The band of the symmetric C-H stretch of CH2 bonded to two C (one mode per cell) at the reacting site before the step O-Ru(EtCp)* + N2H4 → O-Ru(NHNH2)* + EtCpH (earlier: Ru(EtCp)(dmpd) binds at O-H and loses dmpd as Hdmpd; dmpd = 2,4-dimethylpentadienyl) on hydroxylated α-cristobalite SiO$_{2}$(101) (single silanols, 4.9 OH/nm²) (1.6 nm² supercell) was studied in rev-vdW-DF2, where its average length of the stretching bonds equals 1.108 angstrom.